First-principles data

Within r²SCAN+rVV10, the reaction Si3H8(g) → SiH(SiH3)2* + H* (dissociative adsorption) at two neighbouring top atoms (bare Si and bare Si) on otherwise H-passivated Si(111) surface (surface supercell of 1.15 nm²) is found to have a d(Si–Si) at the TS (bond formed) of 3.40 angstrom, a TS distance between the H and Si atoms that become bonded of 1.76 angstrom, a d(Si–H) at the TS (bond cleaved) of 1.63 angstrom and a lower bound on the TS imaginary frequency of 58 cm-1.
gaseous Ni(EtCp)(CH3) was studied in ωB97M-V//ωB97X-D3(BJ) (remark: the singlet is spin-contaminated, so the true gap may be twice this), where its singlet energy relative to the triplet equals 39.2 kJ/mol.
the reaction Ti(N(CH3)2)2Cl2* + SiH3* → Ti(N(CH3)2)2Cl* + SiH3Cl* on Si/Ti-terminated C54-TiSi2(131) (axes a < b < c) was studied in r²SCAN+rVV10//rev-vdW-DF2 (remark: the same calculation in rev-vdW-DF2 missed its lab check), where its activation energy relative to the separately adsorbed reactants equals 1.54 eV.
Zn on Al's site at the Al core of the 30° Shockley partial in AlP in F-43m (Burgers vector 1/6⟨112⟩, line along ⟨110⟩, glide plane (111), core structure: glide set, with its core atoms paired along the line, one defect per 15.5 Å of line) was studied in r2SCAN meta-GGA (remark: not checked against measurements), where its charge transition level ε(0/-1) in the bulk, relative to the VBM equals 0.15 eV.
A neutral N atom on Si's site in H-terminated 3C-SiC(001)-(2×1) (surface supercell of 1.52 nm²) was studied in RPBE//r²SCAN+rVV10 (remark: r2SCAN+rVV10 missed its lab check; includes a rearrangement of the surface; the dopant has lost some of that site's bonds), where its ΔE_seg (L9 → L1, surface layer), <0 favourable equals -3.10 eV, its E_seg(9→3), inter-row site, negative = favourable equals 0.11 eV and its segregation energy to the 3rd atomic layer from the 9th, under a dimer row (negative = energetically favored) equals -0.72 eV.
P_O in rutile tin(IV) oxide (relaxed off-site P, interstitial–vacancy-like configuration, defect charge +3) was studied in r2SCAN meta-GGA, where its P displacement from the ideal lattice site equals 1.34 angstrom.
N_i in rhombohedral barium metatitanate in R3m (Δμi = 0 for all elements, relative to the elemental phases) was studied in HSE06 hybrid DFT (remark: a lower state may be missing; an unsure finite-size correction; not checked against measurements), where its defect formation energy at the valence band maximum (q = +5) equals -2.68 eV.
Within HISS, Ge on Ga's site next to a vacancy of Ga in wurtzite GaN in P63mc (net spin 2 μB at charge 0 and 1 μB at charge -1) (remark: such values missed their lab check) is found to have a Franck–Condon relaxation energy in charge state 0 after a vertical transition from charge state -1 of 0.70 eV, a Huang–Rhys factor for lattice relaxation after the charge-state change -1 → 0, evaluated in charge state 0 of 16, an effective phonon energy at charge 0, 0/-1 configuration coordinate of 39 meV, a Franck–Condon relaxation energy in charge state -1 after a vertical transition from charge state 0 of 0.74 eV, a Huang–Rhys factor for lattice relaxation after the charge-state change 0 → -1, evaluated in charge state -1 of 16 and an effective phonon energy at charge -1, 0/-1 configuration coordinate of 42 meV.
Within LC-ωPBE-D3(BJ)/SMD//B3LYP-D4, the aqueous cleavage of the Si-O bond of Si(NH2)3-OSiH3 (a cluster model of silicon oxynitride) by HF with H3PO4 (3 further explicit waters, etchant at 1 mol/L, its parts already together, associative path) (remark: this method missed its lab check; the change with temperature is unreliable; probably overstates the barrier, as another protonated group would leave first; a deeper minimum may come first, from which it would be higher) is found to have a base-10 logarithm of the per-bond Eyring rate in s⁻¹ at 80 °C and a pre-associated etchant concentration of 1 mol L⁻¹ of -2.3 and a base-10 logarithm of the per-bond Eyring rate in s⁻¹ at 160 °C and a pre-associated etchant concentration of 1 mol L⁻¹ of 0.5.
Within RPBE on rescaled r²SCAN geometries, an additional B atom in a-W2N (in one cell, at the highest saddle of the easiest endless path, with nearby atoms W 2.05, W 2.12, W 2.14, W 2.17, W 2.21 Å away, without zero-point energy) (remark: not checked against measurements; for H in metallic glasses such barriers are mostly above the measured ones; a learned potential made the glass) is found to have a Q_perm per atom, from α-rhombohedral B of 1.23 eV and an activation energy for diffusion of 3.24 eV.
gaseous Al(NH3) (name: amminealuminium) was studied in binary-encounter-Bethe (BEB) theory on G0W0 levels//ωB97X-D3(BJ) (remark: this method missed its lab check; a structure keeps a stray imaginary mode), where its σ_max (total electron-impact ionization) equals 9.05 Å².
V_O-Hf_La in hexagonal lanthanum sesquioxide in P-3m1 (charge 0, spin 1/2, on the O site with 4 La at a mean 2.39 Å, about Cs symmetry, nucleus: La with 7 O at 2.36 to 2.69 Å, 3.9 Å from the atom with the most spin, mean of 2 alike) was studied in DD-PBE0 on HSE06 geometries (remark: this charge is never the stable one), where its Voronoi atomic spin population ρ equals 0.005 electrons.
Within LAK ΔSCF on r²SCAN geometries, the nearest metal to an H on metal at an O vacancy holding two H (charge +2) in In-Ga-Zn oxide (amorphous, 2:3:1 metal atomic ratio) (remark: not checked against measurements; a learned potential made the glass; some sites include a lasting rearrangement of the glass) is found to have a 1-sigma scatter of the Ga 2p core-electron binding energy shift (ΔCEBE) across 8 sites where the atom concerned is gallium of 0.26 eV.
one Ca atom on free-standing monolayer GaS with one S vacancy in the upper face was studied in rev-vdW-DF2 on r²SCAN+rVV10 geometries (remark: the same calculation in r2SCAN+rVV10 missed its lab check), where its energy of the transition state for crossing the sheet, with the free atom as zero equals -0.57 eV and its transition-state energy of through-layer migration, adatom on the pristine layer as reference equals 1.01 eV.
P on Si's site next to Ti on Si's site in beta-Si3N4 in P63/m (charge +1, atom: P with 4 N at 1.62 to 1.67 Å, part of the defect) was studied in r2SCAN meta-GGA, where its ground-state partial charge on phosphorus from Bader analysis equals 3.47 e.
A C atom (in C3H9Si; bonded to 3 H and Si; one of 3 alike) of the adsorbed product of the step SiMe3(NMe2) → SiMe3* + NMe2* on bare α-quartz SiO2(0001), closed by siloxane bridges (coverage 0.70 per nm²) was studied in r²SCAN on r²SCAN+rVV10 geometries (remark: the product may have lower forms), where its initial-state Bader charge of C (no core hole) equals -0.78 e, its Bader charge on core-ionised C, counting the hole's positive charge equals -1.41 e, its increase in the adsorbate's Bader electron population with the core hole (an overestimate of the charge transfer) equals 0.08 and its highest minus lowest initial-state C 1s core-level shift (CLS) among like atoms equals 0.09 eV.
the aqueous Si(OSiH3)2F-OSiH3 + H3PO4 + H3O⁺ reaction (Si–O cleavage, SiO2 cluster model) (1 M pre-complexed etchant, +3 explicit H2O, associative route) was studied in ωB97M-V/C-PCM//B3LYP-D4 (remark: this method missed its lab check), where its activation free energy at 25 °C (largest rise from the reactants or any earlier minimum) equals 80.3 kJ/mol and its base-10 logarithm of the per-bond Eyring rate in s⁻¹ at 25 °C and a pre-associated etchant concentration of 1 mol L⁻¹ equals -1.3.
F on O's site next to Mg on Al's site in α-Al2O3 in R-3c (charge -1, spin 1/2, about C1 symmetry, nucleus: O with 4 Al at 1.85 to 2.02 Å, 2.02 Å from the atom with the most spin) was studied in DD-PBE0 on HSE06 geometries (remark: this charge is never the stable one), where its isotropic ¹⁷O hyperfine constant A_iso equals -88.7 MHz, its ¹⁷O anisotropic hfi parameter (A∥ − a)/2 equals -5.67 MHz, its oxygen-17 quadrupole coupling constant (QCC) equals 2.40 MHz and its Voronoi atomic spin population ρ equals 0.048 electrons.
Within B2GP-PLYP-D3(BJ)//ωB97X-D3(BJ), the gas-phase dissociation Ti(OMe)4(AsH3) → Ti(OMe)3(AsH3) + OCH3 (remark: not checked against measurements) is found to have a bond cleavage energy at 0 K of 4.24 eV.
C_N-C_N in sinoite (disilicon dinitride oxide) (charge -1, spin 1/2, about C1 symmetry, nucleus: Si with 1 O at 1.64 Å, 1 N at 1.75 Å and 2 C at 1.75 to 1.80 Å, 1.8 Å from the atom with the most spin) was studied in r²SCAN on HSE06 geometries (remark: the isotropic part lacks core polarization), where its ²⁹Si isotropic hyperfine coupling constant equals 33.9 MHz and its silicon-29 dipolar hyperfine coupling constant (A∥ − A_iso)/2 equals -0.71 MHz.
A surface Mg atom (bonded to 3 O, and to Cl of the adsorbate; 0.4 Å above the adsorbate-free surface's top heavy atom) beside the adsorbed product of the step TiCl4 → TiCl3* + Cl* on bare MgO(100) (coverage 0.71 per nm²) was studied in r²SCAN ΔSCF on r²SCAN+rVV10 geometries (remark: its lab check passed, but had no case like this; its calibration, in a metal, may not carry over; the product may have lower forms), where its Mg 2p3/2 core-level binding energy (CLBE, from the surface's pre-adsorption vacuum level, aligned to one measured peak) equals 53.66 eV.
the gas-phase ligand exchange Hf(CH3O)4 + SiH3N(CH3)2 → Hf(N(CH3)2)(CH3O)3 + SiH3OCH3 was studied in transition-state theory with Eckart tunneling on ωB97M-V//ωB97X-D3(BJ) (remark: not checked against measurements; part of the path wasn't followed, so the barrier may be higher), where its log10 k_HPL at 100 °C (k in cm³/molecule/s) equals -18.7, its log10 k_HPL at 200 °C (k in cm³/molecule/s) equals -17.9, its log10 k_HPL at 300 °C (k in cm³/molecule/s) equals -17.4 and its log10 k_HPL at 400 °C (k in cm³/molecule/s) equals -16.9.
Within RPBE//rev-vdW-DF2, the reaction Ni(EtCp)2* → Ni(EtCp)* + (EtCp)* on Al/Ni-terminated NiAl(110) precovered with 2.4 (EtCp) per nm² (A = 1.64 nm²) (remark: the layer rearranges into a higher form than its reference, and a lower one may exist; the search may have missed a lower arrangement of the layer; DFT didn't follow the whole path; the saddle is mainly another motion than the bond's breaking) is found to have an ETS relative to the gas-phase reactant of 4.63 eV.
the reaction Al(CH3)3* → Al(CH3)2* + CH3* on Al-terminated γ-TiAl(110) precovered with 8.8 Cl per nm² (A = 1.37 nm²) was studied in harmonic transition-state theory on rev-vdW-DF2 (remark: this method missed its lab check on clean surfaces' barriers; the surface itself rearranges; the layer rearranges into a lower form than its reference; the layer has a lower arrangement that the search missed; counts from the reactant's rearranged layer; the search may have missed a lower arrangement of the layer; may include a further rebuilding of the surface; the layer is metastable), where its log₁₀(k_−1/s⁻¹), reverse step, per site with θ = 1 for each reacting adsorbate, T = 300 °C equals 3.1.
Within binary-encounter-Bethe (BEB) theory on G0W0 levels//ωB97X-D3(BJ), gaseous HfCl3(NEt2) (name: trichloro(diethylamido)hafnium) (remark: not checked against measurements) is found to have a Maxwellian-averaged ionization rate coefficient at an electron temperature of 2 eV of 5.4e-16 m³/s, a Maxwellian-averaged ionization rate coefficient at an electron temperature of 3 eV of 5e-15 m³/s, a Maxwellian-averaged ionization rate coefficient at an electron temperature of 5 eV of 3.6e-14 m³/s and a Maxwellian-averaged ionization rate coefficient at an electron temperature of 10 eV of 1.9e-13 m³/s.
C6H6* → cyclo[CCHCHCHCHCH]* + H* on the Ir(100) surface was studied in RPBE//rev-vdW-DF2 (remark: not checked against measurements), where its ΔEr (each adsorbed species calculated separately) equals 0.72 eV.
Within r²SCAN+rVV10, Pca2₁ HfO2 with Al on 6.25% and Mo on 3.12% of the cation sites (zero external stress, single Hf29Al2MoO64 SQS cell, lowest-lying free (unconstrained) switching path found, 32-f.u. cell) (remark: the saddle is unconfirmed) is found to have a saddle-point volume per cation site of 33.15 Å^3 and a theoretical band gap (at the transition state) of 2.53 eV.
An H atom (neighbours Ga at 1.59 Å (which has 3 O), Zn at 1.92 Å (4 O); nearest O at 2.54 and 2.72 Å) at an O vacancy holding one H (charge +1; as H on metal; the missing O was bonded to 2 Ga and 1 Zn; nearest metals Ga at 1.7 Å, Zn at 2.0 Å, Ga at 2.5 Å, Zn at 2.9 Å and Ga at 3.1 Å) in gallium zinc oxide (amorphous, 2 Ga per 1 Zn) was studied in LAK on r²SCAN geometries (remark: such values missed their lab check, which had only other elements; a learned potential made the glass; includes a lasting rearrangement of the glass), where its ²H C_Q equals 0.076 MHz and its quadrupolar asymmetry parameter ηQ equals 0.25.
Within r2SCAN meta-GGA, Si on Zr's site next to Ta on Zr's site in monoclinic ZrO2 in P21/c (charge -1, atom: O with 1 Ta at 2.05 Å and 2 Zr at 2.13 to 2.20 Å, 2.0 Å from the defect) is found to have a ground-state partial charge on oxygen from Bader analysis of -1.28 e and a defect-induced change in the Bader charge on oxygen of 0.08 e.
layered hexagonal AlN alloyed with Ca and Zr (16.7% and 16.7% of the cation sublattice, respectively), flat layers imposed (pinned to the wurtzite polymorph's (0001) surface mesh, biaxial in-plane strain of -2%, cation disorder from a single Al32Ca8Zr8N48 SQS) was studied in r²SCAN+rVV10, where its CN_eff(N) equals 3.0 and its mean bond length around N equals 1.867 angstrom.
individual Re atom on a free-standing 1H-WS2 monolayer in which O occupies one S site of the upper S plane was studied in HSE06+rVV10 on r²SCAN+rVV10 geometries (remark: not checked against measurements; a trap on the path costs more to leave; from below, a trap on the path costs more to leave; assumes that the spin changes freely), where its activation energy for passing through the sheet from above, starting from the landing site equals 2.05 eV and its out-of-plane diffusion barrier across the sheet from the bottom side, from the landing site equals 1.82 eV.
a proton bound to O at the head-to-tail 90° domain wall on (011) in polar orthorhombic (Pca21) Hf0.5Zr0.5O2 (a twin that exchanges b and c, by the operation (a,c,b), cations ordered in planes that alternate along a, charge +1, defect at (0.25, 0.75, 0.75) of the non-polar parent's cell, 3-fold O site, one defect per 75 Å² of wall, wall moving with oxygen staying in its cation tetrahedron) was studied in LDA on r²SCAN+rVV10 geometries (remark: not checked against measurements; the periodic cell distorts the wall's potential step; the wall slides freely from some places; uncorrected for its images' field, which can attract the wall), where its overall energy barrier for the domain wall to pass the defect, easier direction equals 0.400 eV and its overall DW propagation barrier across the defect site (harder direction) equals 0.641 eV.